{"compound": "pristine Ru(0001) against a methylated amorphous SiO2 model of SiOCH bearing 2.8 Si-CH3 and 1.4 OH groups per nm²", "system": "initial uptake of tricarbonyl(2,3-dimethylbutadiene)ruthenium after the inhibitor (dimethylamino)trimethylsilane (100 Pa; a full layer wherever it stays), precursor pressure of 10 Pa", "method": "transition-state theory on r2SCAN+rVV10 (no better than guessing on published processes)", "remark": "this method missed its lab check on sticking probabilities; first steps on ideal surfaces, not a film's selectivity; one patch of a glass that a learned potential made; the limits are for a further step that takes 1 s or no time; the slab may have a lower form; this approach missed its lab check on selectivity; uptake on Ru(0001) is rough; uptake on SiOCH is rough", "lower bound on the orders of magnitude by which uptake is faster on Ru(0001) than on SiOCH at 250 °C": 5.9, "lower bound on the orders of magnitude by which uptake is faster on Ru(0001) than on SiOCH at 350 °C": 4.8, "upper limit of the log10 uptake-rate ratio Ru(0001)/SiOCH at 250 °C": 8.8, "upper limit of the log10 uptake-rate ratio Ru(0001)/SiOCH at 350 °C": 9.4}